Computed values

Crystal	Symmetry	Case	Functional	Remark	Density of states within about 0.2 eV of the Fermi energy [states/eV per atom]
Co₄LuY₃	Cm, monoclinic	P = 7.5 GPa	HSEsol	doubtful: it relaxed to a cell whose proportions differ from the given one's by over 8%	0.381
Ti4W	I4/m	-	HSEsol	-	1.117
TiNb2Sn	Ama2	-	revTPSS	-	1.497
RaAu2I6	I4/mmm	-	HSEsol	doubtful: the cell's symmetry or starting geometry may have kept it from a lower structure	0.329
CoYLa	Immm, orthorhombic	uniaxial strain ε = -0.8% along [100]	mTASK	-	0.675
ordered MgIn₀.₇₅Ga₀.₂₅	P4/mmm, tetragonal	-	r2SCAN	-	0.340
HgCu₂GeS₂Te₂	Fmm2, orthorhombic	-	r²SCAN+rVV10	-	0.075
SnCd₃SeTe₃	P4/mmm, tetragonal	-	r2SCAN	-	0.198